Simulation summary

crystal & symmetry & method & result \\
\hline
YMg$_4$Pd$_5$ & P4/mmm, tetragonal & r²SCAN & electrons per atom (filled shells, Y 4d) 2.1; band centre from the Fermi level (filled shells, Y 4d) -2.40 eV; electrons per atom (filled shells, Pd 4d) 9.6; band centre from the Fermi level (filled shells, Pd 4d) -3.16 eV \\
CoSn$_2$F$_6$·6H$_2$O & P$\bar{1}$, triclinic & r²SCAN+U+rVV10 & electrons per atom (filled shells, Co 3d) 7.2; band centre from the valence band top (filled shells, Co 3d) -1.95 eV; electrons per atom (filled shells, Sn 5s) 1.7; band centre from the valence band top (filled shells, Sn 5s) -3.05 eV; electrons per atom (filled shells, Sn 5p) 0.9; band centre from the valence band top (filled shells, Sn 5p) -3.01 eV \\
YPd$_4$Ga$_2$Al & R$\bar{3}$m, rhombohedral & r²SCAN & electrons per atom (filled shells, Y 4d) 1.9; band centre from the Fermi level (filled shells, Y 4d) -2.30 eV; electrons per atom (filled shells, Pd 4d) 9.3; band centre from the Fermi level (filled shells, Pd 4d) -3.70 eV; electrons per atom (filled shells, Ga 4s) 1.1; band centre from the Fermi level (filled shells, Ga 4s) -7.07 eV \\
SrB$_{12}$Cl$_{12}$ & P31c, trigonal & r²SCAN & electrons per atom (filled shells, B 2p) 2.3; electrons per atom (filled shells, Cl 3p) 5.3; band centre from the valence band top (filled shells, Cl 3p) -2.56 eV \\
BaRhBiSb & Cmcm, orthorhombic & r²SCAN+rVV10 & electrons per atom (filled shells, Ba 5p) 6.0; band centre from the Fermi level (filled shells, Ba 5p) -13.72 eV; electrons per atom (filled shells, Rh 4d) 8.6; band centre from the Fermi level (filled shells, Rh 4d) -2.47 eV; electrons per atom (filled shells, Bi 6s) 1.8; band centre from the Fermi level (filled shells, Bi 6s) -10.89 eV \\
C$_{18}$H$_{16}$F$_4$N$_2$ & P$\bar{1}$, triclinic & r²SCAN+rVV10 & electrons per atom (filled shells, F 2p) 5.3; band centre from the valence band top (filled shells, F 2p) -5.78 eV \\
La$_2$O$_2$(O$_2$) & C2/m, monoclinic & r²SCAN & electrons per atom (filled shells, La 5d) 1.1; band centre from the valence band top (filled shells, La 5d) -2.20 eV; electrons per atom (filled shells, La 4f) 0.2; band centre from the valence band top (filled shells, La 4f) -1.28 eV; electrons per atom (filled shells, O 2p) 4.5; band centre from the valence band top (filled shells, O 2p) -2.08 eV \\
CrNiPt$_2$ & I4/mmm, tetragonal & r²SCAN & electrons per atom (filled shells, Cr 3d) 4.9; band centre from the Fermi level (filled shells, Cr 3d) -2.26 eV; electrons per atom (filled shells, Ni 3d) 8.8; band centre from the Fermi level (filled shells, Ni 3d) -1.89 eV; electrons per atom (filled shells, Pt 5d) 9.0; band centre from the Fermi level (filled shells, Pt 5d) -3.89 eV \\
C27H18Br2 & C2 & r²SCAN+rVV10 & electrons per atom (filled shells, C 2p) 3.1; electrons per atom (filled shells, H 1s) 0.7; band centre from the valence band top (filled shells, H 1s) -5.51 eV; electrons per atom (filled shells, Br 4p) 5.1; band centre from the valence band top (filled shells, Br 4p) -2.46 eV \\
BaZnF$_4$ & I4/mcm, tetragonal & r²SCAN & electrons per atom (filled shells, Ba 5p) 5.9; band centre from the valence band top (filled shells, Ba 5p) -9.11 eV; electrons per atom (filled shells, Zn 3d) 9.9; band centre from the valence band top (filled shells, Zn 3d) -3.50 eV; electrons per atom (filled shells, F 2p) 5.8; band centre from the valence band top (filled shells, F 2p) -2.12 eV \\
Y$_6$In$_2$ON & Fm$\bar{3}$m, cubic & r²SCAN & electrons per atom (filled shells, Y 4d) 1.9; band centre from the Fermi level (filled shells, Y 4d) -2.32 eV; electrons per atom (filled shells, In 5s) 1.1; band centre from the Fermi level (filled shells, In 5s) -6.15 eV; electrons per atom (filled shells, In 5p) 2.6; band centre from the Fermi level (filled shells, In 5p) -2.04 eV \\
TiNb$_3$S$_6$ & P6$_3$22, hexagonal & r²SCAN & electrons per atom (filled shells, Ti 3d) 2.7; band centre from the Fermi level (filled shells, Ti 3d) -2.95 eV; electrons per atom (filled shells, Nb 4d) 4.2; electrons per atom (filled shells, S 3p) 4.5; band centre from the Fermi level (filled shells, S 3p) -4.57 eV \\